1. rhombohedral Pt6STe5 in R32: SevenNet-0 (machine-learned potential) lowest optical phonon at the zone centre (negative if imaginary) -146.7 cm⁻¹
2. orthorhombic Bi3Sc4Se in Cmmm: PET-OMAD-S (machine-learned potential) lowest optical phonon at the zone centre (negative if imaginary) 34.09 cm⁻¹
3. Au4Ga3P3 in P3m1: DFT (PBEsol) lowest optical phonon at the zone centre (negative if imaginary) -30.46 cm⁻¹
4. Zn2SSe in P-4m2: DFT (PBEsol) lowest optical phonon at the zone centre (negative if imaginary) 69.46 cm⁻¹, mean electronic relative permittivity 6.722, long-wavelength refractive index (mean over directions) 2.593
5. trigonal Al4Ni7Sn in P-3m1: SevenNet-l3i5 (machine-learned potential) lowest optical phonon at the zone centre (negative if imaginary) 65.14 cm⁻¹
6. trigonal Ga2Ir2ScSr in P-3m1: DFT (PBEsol) lowest optical phonon at the zone centre (negative if imaginary) 86.95 cm⁻¹
7. monoclinic BiCdPb3 in P21/m: SevenNet-l3i5 (machine-learned potential) (remark: doubtful: it relaxed to a cell whose proportions differ from the given one's by over 8%) lowest optical phonon at the zone centre (negative if imaginary) 12.52 cm⁻¹
8. tetragonal calcium zirconium trioxide in I4/mcm: rigid-ion Morse (force field) lowest optical phonon at the zone centre (negative if imaginary) -167.3 cm⁻¹
9. cubic americium(IV) oxide in Fm-3m, +0.75% equibiaxial strain in (001): DFT (PBEsol) lowest optical phonon at the zone centre (negative if imaginary) 328.9 cm⁻¹
10. Mg2CdZnTe4 in Pm: SevenNet-l3i5 (machine-learned potential) lowest optical phonon at the zone centre (negative if imaginary) 28.52 cm⁻¹
11. trigonal AsIn6P2Sb3 in P3m1: DFT (PBEsol) lowest optical phonon at the zone centre (negative if imaginary) 22.78 cm⁻¹
12. monoclinic Al5In2N8Sc in Cm: DFT (r2SCAN) lowest optical phonon at the zone centre (negative if imaginary) 97.37 cm⁻¹, mean electronic relative permittivity 5.118, long-wavelength refractive index (mean over directions) 2.262